First-principles data

formula  system  method  lattice constant a [Å]  lattice constant b [Å]  height between the outermost atoms [Å]  mean distance from the doped site to its 3 nearest neighbours [Å]  change in area per atom [%]
Hf4ZrS4Se6  substitutional antimony impurity at the selenium site (site 4 of 6) in a sheet, doped with 16.7% antimony  DFT (r2SCAN)  3.696  32.43  3.712  2.967  -0.535